Simulation summary

r2SCAN with HSE06 band edges gives antisite vanadium on the Sn sublattice in SrSnV2O8 (C2/c) (growth conditions giving the lowest defect formation energy) a defect formation energy E^f for a mid-gap Fermi level of 0.26 eV.
DFT (r2SCAN) gives 193Ir Mössbauer spectroscopy of SrIrAl2 (Cmcm) a quadrupolar splitting for Ir of 3.15 mm/s, an iridium electric field gradient (V_zz) of 20.4 ×10²¹ V/m² and an EFG asymmetry parameter η at the Ir site of 0.07.
hybrid DFT (HSE06) predicts that a substitutional In impurity paired with a substitutional Sn impurity (In(Si)–Sn(Si)) in diamond cubic Si (remark: at or just beyond a band edge in HSE06) has an E(0/+) - E_VBM of -0.02 eV and an E_CBM - E(0/+) of 1.16 eV.
r2SCAN+rVV10 predicts that C12H6HgI2N2O2 (Cc) has a mercury electric field gradient (V_zz) of 31.3 ×10²¹ V/m², an EFG asymmetry parameter η at the Hg site of 0.46, a Hg NQCC (absolute value) of 293 MHz and a maximum mercury nuclear quadrupole resonance (NQR) frequency of 152 MHz.
DFT (r2SCAN) gives ScPtGaSi (Cmc21) a platinum electric field gradient (V_zz) of 12.1 ×10²¹ V/m² and an EFG asymmetry parameter η at the Pt site of 0.01.
DFT (r2SCAN) gives YbMnIrGe2 (I-4m2) an iridium electric field gradient (V_zz) of 4.33 ×10²¹ V/m² and an EFG asymmetry parameter η at the Ir site of 0.03.
r2SCAN+SOC predicts that LaMn2Ir3 (P6/mmm) has a magnetocrystalline anisotropy constant of -18.1 MJ/m³ and a magnetic anisotropy energy (MAE) of -5.9 meV per magnetic atom.
DFT (r2SCAN) gives 197Au Mössbauer spectroscopy of TmAu4 (I4/m) a quadrupolar splitting for Au of -0.91 mm/s, a gold electric field gradient (V_zz) of -8.08 ×10²¹ V/m² and an EFG asymmetry parameter η at the Au site of 0.65.
r2SCAN+SOC predicts that RbSb2Se4 (P-1) (remark: The undoped crystal's own electrons and holes change the coefficient by 10 μV/K or more up to 10¹⁸ per cm³ at 900 K, and the second set's often at heavier doping and lower temperature too. Those values hang on the gap, and on giving electrons and holes the same relaxation time. r2SCAN usually makes a gap too narrow. HSE06 gives these bands a gap of 1.56 eV) has a S (undoped, 600 K) of -141 uV/K and a S (undoped, 900 K) of -97 uV/K.
DFT (r2SCAN) predicts that HfIrGe (P-62m) has an Ir NQCC (absolute value) of 165 MHz and a maximum iridium nuclear quadrupole resonance (NQR) frequency of 82.6 MHz.
DFT (r2SCAN) predicts that Nb3V (Fm-3m) has an average vanadium spin moment with its induced spin polarisation included of 1.84 Bohr magnetons.
DFT (r2SCAN) predicts that IrZn3 (P63/mmc) has an iridium electric field gradient (V_zz) of -3.75 ×10²¹ V/m², an EFG asymmetry parameter η at the Ir site of 0.00, an Ir NQCC (absolute value) of 74.0 MHz and a maximum iridium nuclear quadrupole resonance (NQR) frequency of 37.0 MHz.